HSE06 predicts that the (100) surface of ZrPt₂Si₂ (P4/nmm) (5.8 Å thick) (remark: doubtful: it includes the strain energy of another functional's geometry) has a surface energy σ of 2.0 J m-2. HSE06 predicts that the (112̄0) surface of Y₂TeS (R3m) (5.9 Å thick) (remark: doubtful: it includes the strain energy of another functional's geometry) has a surface energy σ of 1.0 J m-2. PBEsol gives Ba2Ag4BiAs3 (P-4m2) (remark: doubtful) a density of states within about 0.4 eV of the Fermi energy of 0.258 states/eV per atom. HSEsol predicts that Ir_{Nb} (5-fold site) in tetragonal Nb₄N₃ (sublattice concentration 1/20) has a density of states within about 0.4 eV of the Fermi energy of 0.339 states/eV per atom. r2SCAN+rVV10 predicts that MnSeF (P3m1) has a density of states within about 0.2 eV of the Fermi energy of 0.324 states/eV per atom, a mean magnitude of the group velocity on the Fermi surface of 3.211 10⁵ m/s, a spin polarization around the Fermi energy of 99.99 % and a largest single-site spin moment (m_max) of 3.991 μ_B. r2SCAN gives Ge substituting for Bi in BaSrBiSbO6 (R3) (1 in 4) an a of 5.964 Å, a unit-cell parameter c of 14.53 Å, an average distance from the dopant site to its 6 nearest neighbors of 2.184 Å and a volumetric strain based on volume per atom of -2.400 %. PET-MAD-S 1.6 (machine-learned potential) predicts that the (110) surface of Ti2Mo2Ru (I4/mmm) (8.7 Å film) has a surface energy σ of 2.8 J m-2. PBEsol predicts that Mg₄MnNi₇ (C222₁) (middle dopant–dopant configuration) (remark: doubtful) has a spin polarization around the Fermi energy of 0.23 % and a total spin moment per cell of 6.364 μ_B. HISS predicts that Li_{Mg} in MgPtAgGa (F4̄3m) (sublattice concentration 1/8) has a density of states within about 0.4 eV of the Fermi energy of 0.262 states/eV per atom. HSE06 predicts that the (100) surface of KAgSe (P4/nmm) (13.3 Å thick) has an EA of 2.7 eV. r2SCAN gives the (100) surface of Hg₂ZnSTe₂ (I4̄m2) (8.7 Å thick) an IP of 5.3 eV. PET-OMat-S (machine-learned potential) gives Ag substituting for Ru (14-fold site) in NbRu2RhAl2 (P4mm) (1 in 8) a substitution energy E_sub of 1.6 eV. r2SCAN gives ZrTiAg (Cm) a density of states within about 0.4 eV of the Fermi energy of 0.763 states/eV per atom. LDA predicts that Lu_{Y} in CaYIr₄ (F4̄3m) (sublattice concentration 1/4) has a substitution energy E_sub of 0.1 eV. LDA predicts that neutral Bᵢ in GaAlBN₃ (Cmc2₁) (cell size N_atoms = 24) has a total spin moment per cell of 1 μ_B and a largest single-site spin moment (m_max) of 0.230 μ_B. r2SCAN gives Cu_{Cd} in Mg₂CdZnTe₄ (Amm2) (sublattice concentration 1/4) a substitution energy E_sub of 1.6 eV.